Task: estimate the r²SCAN result for AsNi (P6̄m2).
Answer: spectral reflectance R(λ) at 450 nm 42 %, spectral reflectance R(λ) at 550 nm 57 %, spectral reflectance R(λ) at 633 nm 63 % and spectral reflectance R(λ) at 650 nm 64 %

Task: estimate the r²SCAN+U result for AgF₄Ni (P2₁/c).
Answer: shear modulus G 30.0 GPa, Young's modulus E 81.5 GPa, lateral contraction ratio ν 0.36, density 5.35 g/cc, K 92.1 GPa and Ranganathan–Ostoja-Starzewski anisotropy index 2.9

Task: estimate the r²SCAN result for Ba₃NbO₈Sr₃ (R3̄m).
Answer: shear modulus G 43.1 GPa, Young's modulus E 109 GPa, lateral contraction ratio ν 0.26, density 5.20 g/cc, K 76.4 GPa and Ranganathan–Ostoja-Starzewski anisotropy index 0.05

Q: What does r²SCAN+rVV10 give for BaAgTeF (P4/nmm)?
A: The m* of holes parallel to the (001) plane is 0.46 mₑ and the effective mass of holes in the c direction is 41 mₑ.